r2SCAN predicts that yttrium oxytungstate (C2/c) has a K0 of 130 GPa.

r2SCAN predicts that a LiCu5Nb2S8(100) slab (I-4m2) has a specific surface energy of 0.47 J m-2.

r2SCAN gives Cu3Sc4O8 (R-3m) (remark: the magnetic order is undecided) a maximum magnetic moment on an individual atom of 0.27 Bohr magnetons, a volume magnetization μ0M of 0.06 T, an abs((N_↑ − N_↓)/(N_↑ + N_↓)) at EF of 100 % and a magnetic energy difference ΔE = E_other − EFM (lowest-energy other order) of 0.0 meV per magnetic atom.

r2SCAN+rVV10 gives an YSc2Ge6SbTe12(11-1) slab (C2/m) a specific surface energy of 0.44 J m-2.

PBEsol gives an YRu5Al7(010) slab (Imm2) a specific surface energy of 1.99 J m-2.

r2SCAN gives LaRhGeO5 (Pbam) a K0 of 175 GPa.

G0W0 from r2SCAN (with r2SCAN's spin-orbit coupling added) predicts that BeAl2GeN4 (Pc) has a computed Eg^dir (G0W0+SOC) of 5.93 eV and a computed offset of the smallest direct gap above the band gap in G0W0 with SOC of 0.00 eV.

HSE06 predicts that CuSiB6 (Cmce) has a computed direct gap Eg^dir of 1.97 eV.